Computed values

[harmonic transition-state theory on rev-vdW-DF2] reaction Cu(CF3C(O)CC(CF3)O)(cod)* → Cu(cod)* + CF3C(O)CC(CF3)O* on Al-terminated θ-CuAl2(001), cod: 1,5-cyclooctadiene (remark: this method missed its lab check on barriers; the barrier may be far too high, as the path may not begin at the reactant's lowest pose): log10 of the forward rate coefficient in s⁻¹ at 200 °C = 9.2, log10 of the forward rate coefficient in s⁻¹ at 300 °C = 10.3, log10 of the forward rate coefficient in s⁻¹ at 400 °C = 11.0, log10 of the reverse rate coefficient in s⁻¹ per surface site at 300 °C, for unit coverages of the reacting species = 3.9
[harmonic transition-state theory on optB88-vdW//rev-vdW-DF2] the reaction CH3CH(CH)NC(CH3)NCH(CH3)CH3* → CH3CH(CH3)NC(CH3)N* + CH3CHCH* on Al/Co-terminated CoAl(110) (remark: the same calculation in rev-vdW-DF2 missed its lab check on barriers; the program warned about an electronic state): log10 of the forward rate coefficient in s⁻¹ at 200 °C = 5.6, log10 of the forward rate coefficient in s⁻¹ at 300 °C = 7.0, log10 of the forward rate coefficient in s⁻¹ at 400 °C = 8.0, log10 of the reverse rate coefficient in s⁻¹ per surface site at 300 °C, for unit coverages of the reacting species = -0.9